Simulation summary

1. ε-Ag3Sn (Pmmn), Pd substituting for Ag (site 1 of 2), 1 in 24: PET-OMat-S (machine-learned potential) substitutional energy -0.70 eV
2. InAlO3 (R3c): SevenNet-l3i5 (machine-learned potential) cell volume per atom 10.6 Å^3/atom
3. Y2Sc3N5 (Immm), (010) facet, 7.0 Å thick film: DFT-PBEsol average nearest-neighbor distance 2.247 angstrom, height difference between the highest and lowest nuclei in the film 4.593 angstrom, minimum atomic pair distance r_min 2.206 angstrom
4. HfSiO4 (I41/amd), (110) surface, 9.3 Å film: DFT (LDA) CBM depth below vacuum 3.78 eV